gaseous [La(SiH3)3]2 was studied in PBE0-D3(BJ) (remark: a species has a lower, rearranged form), where its molecular dipole equals 0.10 D, its ε_HOMO equals -5.64 eV, its calculated E_LUMO − E_HOMO equals 3.52 eV, its E_ZPE equals 375.2 kJ/mol, its standard molar entropy at 298 K equals 618 J/(mol K) and its harmonic frequency of the mode with the highest IR intensity equals 904 cm-1.